DFT results

- PbPmInBr6 in P-31c: r²SCAN+rVV10 volume 37.4 Å³ per atom
- Mg2AgGa3 in Fmmm: DFT-r2SCAN volume 18.1 Å³ per atom
- Rb5NaO2Se in P4/mmm: r²SCAN+rVV10 volume 33.1 Å³ per atom
- La5Ir3In2 in I2_13: DFT-r2SCAN volume 26.6 Å³ per atom
- Cs2Ni3CoF12 in C2/m: r²SCAN+U volume 14.8 Å³ per atom
- Cd2ScTaO6 in P2_1/c: DFT-r2SCAN volume 12.0 Å³ per atom
- CoIrP in F-43m: DFT-r2SCAN volume 12.8 Å³ per atom
- ScCo3Ru3P4 in P-6m2: DFT-r2SCAN volume 12.5 Å³ per atom
- Hf2BBi in R-3m: DFT-r2SCAN volume 19.4 Å³ per atom
- Ca2Rh3IrSn4 in P-4m2: DFT-r2SCAN volume 21.3 Å³ per atom
- CoMoO4Cl in P4/nmm: r²SCAN+U+rVV10 volume 16.5 Å³ per atom
- La3In2Ga4 in C2/m: DFT-r2SCAN volume 25.9 Å³ per atom
- C20H30N4O10 in P-1: r²SCAN+rVV10 volume 8.4 Å³ per atom
- Cr2Pd9Pt in P4/mmm: DFT-r2SCAN volume 14.8 Å³ per atom
- CaIrBN in P4/nmm: DFT-r2SCAN volume 13.2 Å³ per atom
- Y3Mg3AuZn2 in P-62m: DFT-r2SCAN volume 22.7 Å³ per atom